Computed values

## Sr6Sn2Ge in #189
DFT-r2SCAN results
shear modulus G: 19.2 GPa
elastic modulus: 47.3 GPa
Poisson ratio: 0.23
density ρ: 4.18 g/cm3
bulk modulus (K): 29.6 GPa
A^U: 0.17

## LaAg4Al8 in #139
DFT-r2SCAN results
shear modulus G: 48.9 GPa
elastic modulus: 125 GPa
Poisson ratio: 0.28
density ρ: 5.63 g/cm3
bulk modulus (K): 93.8 GPa
A^U: 0.03

## RaPb2P2 in #166
r2SCAN+rVV10 results
shear modulus G: 23.4 GPa
elastic modulus: 58.1 GPa
Poisson ratio: 0.24
density ρ: 7.55 g/cm3
bulk modulus (K): 35.9 GPa
A^U: 1.7

## TiSn7O16 in #71
DFT-r2SCAN results
shear modulus G: 100 GPa
elastic modulus: 259 GPa
Poisson ratio: 0.29
density ρ: 6.61 g/cm3
bulk modulus (K): 206 GPa
A^U: 1.6

## Ni2Ga3 in P-3m1
DFT-r2SCAN results
shear modulus G: 76.8 GPa
elastic modulus: 196 GPa
Poisson ratio: 0.27
density ρ: 7.98 g/cm3
bulk modulus (K): 143 GPa
A^U: 0.19

## CoMn2S4 in #227
DFT-r2SCAN results
shear modulus G: 33.4 GPa
elastic modulus: 87.2 GPa
Poisson ratio: 0.31
density ρ: 4.06 g/cm3
bulk modulus (K): 74.8 GPa
A^U: 1.0

## AgCdSb in #216
r2SCAN+rVV10 results
shear modulus G: 11.5 GPa
elastic modulus: 32.8 GPa
Poisson ratio: 0.42
density ρ: 7.98 g/cm3
bulk modulus (K): 72.1 GPa
A^U: 1.3

## LiCa2CuN2 in P42/mnm
DFT-r2SCAN results
shear modulus G: 45.4 GPa
elastic modulus: 115 GPa
Poisson ratio: 0.27
density ρ: 3.25 g/cm3
bulk modulus (K): 81.7 GPa
A^U: 0.59

## LaY2Se3 in #71
r2SCAN+rVV10 results
shear modulus G: 35.6 GPa
elastic modulus: 93.5 GPa
Poisson ratio: 0.31
density ρ: 6.10 g/cm3
bulk modulus (K): 83.0 GPa
A^U: 4.3

## CaAg2Zn2 in #139
DFT-r2SCAN results
shear modulus G: 16.7 GPa
elastic modulus: 46.2 GPa
Poisson ratio: 0.38
density ρ: 6.41 g/cm3
bulk modulus (K): 62.8 GPa
A^U: 1.7

## Sr3Pd7Zn2 in R-3m
DFT-r2SCAN results
shear modulus G: 38.0 GPa
elastic modulus: 101 GPa
Poisson ratio: 0.32
density ρ: 8.17 g/cm3
bulk modulus (K): 94.7 GPa
A^U: 0.32

## ordered BaSe0.8S0.2 in #71
r2SCAN+rVV10 results
shear modulus G: 24.1 GPa
elastic modulus: 60.7 GPa
Poisson ratio: 0.26
density ρ: 4.86 g/cm3
bulk modulus (K): 41.7 GPa
A^U: 1.1

## TaCuSi in Pnma
DFT-r2SCAN results
shear modulus G: 108 GPa
elastic modulus: 276 GPa
Poisson ratio: 0.28
density ρ: 11 g/cm3
bulk modulus (K): 207 GPa
A^U: 0.21

## YMgPd2 in #225
DFT-r2SCAN results
shear modulus G: 25.2 GPa
elastic modulus: 69.5 GPa
Poisson ratio: 0.38
density ρ: 7.14 g/cm3
bulk modulus (K): 95.8 GPa
A^U: 0.00

## La2Pd2Te in #127
r2SCAN+rVV10 results
shear modulus G: 24.9 GPa
elastic modulus: 67.7 GPa
Poisson ratio: 0.36
density ρ: 8.34 g/cm3
bulk modulus (K): 79.7 GPa
A^U: 0.28

## BaRhZnGa2 in #123
DFT-r2SCAN results
shear modulus G: 40.3 GPa
elastic modulus: 102 GPa
Poisson ratio: 0.27
density ρ: 6.53 g/cm3
bulk modulus (K): 74.1 GPa
A^U: 2.1

## C10H14N2O8P2Zn2 in P21/c
r2SCAN+rVV10 results
shear modulus G: 7.6 GPa
elastic modulus: 20.5 GPa
Poisson ratio: 0.35
density ρ: 2.07 g/cm3
bulk modulus (K): 20.7 GPa
A^U: 1.7

## BaSr2Ti2O7 in #139
DFT-r2SCAN results
shear modulus G: 90.2 GPa
elastic modulus: 225 GPa
Poisson ratio: 0.25
density ρ: 5.41 g/cm3
bulk modulus (K): 150 GPa
A^U: 0.04

## BiFe2SnO6 in #1
r2SCAN+U results
shear modulus G: 56.8 GPa
elastic modulus: 151 GPa
Poisson ratio: 0.33
density ρ: 7.23 g/cm3
bulk modulus (K): 145 GPa
A^U: 0.33

## YRuIrP2 in I-4m2
DFT-r2SCAN results
shear modulus G: 104 GPa
elastic modulus: 264 GPa
Poisson ratio: 0.27
density ρ: 9.52 g/cm3
bulk modulus (K): 190 GPa
A^U: 0.24

## AgPt4Se8 in #216
DFT-r2SCAN results
shear modulus G: 22.1 GPa
elastic modulus: 59.4 GPa
Poisson ratio: 0.35
density ρ: 8.37 g/cm3
bulk modulus (K): 64.6 GPa
A^U: 0.84

## Mg5CoO6 in #12
r2SCAN+U results
shear modulus G: 124 GPa
elastic modulus: 299 GPa
Poisson ratio: 0.21
density ρ: 4.09 g/cm3
bulk modulus (K): 171 GPa
A^U: 0.14

## lithium titanium pyrophosphate in #4
r2SCAN+U results
shear modulus G: 44.0 GPa
elastic modulus: 109 GPa
Poisson ratio: 0.23
density ρ: 2.83 g/cm3
bulk modulus (K): 59.6 GPa
A^U: 1.1

## Nb3VMn8 in #1
DFT-r2SCAN results
shear modulus G: 89.4 GPa
elastic modulus: 207 GPa
Poisson ratio: 0.16
density ρ: 7.35 g/cm3
bulk modulus (K): 102 GPa
A^U: 0.04